DFT-PBEsol predicts that S diffusion along the coincidence interface of Rh(111) with Al-terminated α-Al2O3(0001) (matched at 3:1 surface cells, rotated by 30°, Al2O3 strained by -2.2% and -2.2%) (remark: the same calculation in r2SCAN missed its lab check; an idealized interface; the cell's two interfaces act on each other across the thin layer) has a segregation energy referenced to the solute's lowest-energy site in bulk Rh (negative values favor segregation) of -1.26 eV.
DFT-r2SCAN predicts that Cl at the (114)[1-10] Σ9 STGB of fcc Rh (0.82 solute atoms per nm²) (remark: this method missed its lab check) has a solute segregation energy from its most stable site in bulk Rh to the most favourable segregation site (negative for exothermic segregation) of -0.97 eV.
RPBE gives F diffusion along the coincidence interface between Rh (111) and the N-terminated (0001) face of WC-type TaN (matched at 16:13 surface cells, rotated by 13.9°, TaN strained by 1.5% and 1.5%) (remark: the same calculation in r2SCAN missed its lab check; an idealized interface; some host atoms leave their sites in the lowest form; the defect probably lies lower away from the interface) a segregation energy referenced to the solute's lowest-energy site in bulk Rh (negative values favor segregation) of -2.02 eV.